crystal & case & method & remark & barrier for the wall to step through the defect (easier direction) [eV] & barrier for the wall to step through the defect (harder direction) [eV] & highest overall climb for the wall to pass the defect (easier direction) [eV] & highest overall climb for the wall to pass the defect (harder direction) [eV] \\
\hline
F substituting for O at the 180° domain wall on (100) in tetragonal BaTiO3 & coherently strained on SrTiO3, defect in the +1 charge state at (0.5, 0.5, 0) of the non-polar reference cell, areal defect density on the wall 1/65 Å⁻², flat-wall migration & HSE06 on r²SCAN+rVV10 geometries & not checked against measurements; the defect partly reverses its neighbours; uncorrected for its images' field, which can attract the wall; may not be converged with the cell's length & 0.212 & 0.212 & 0.468 & 0.468 \\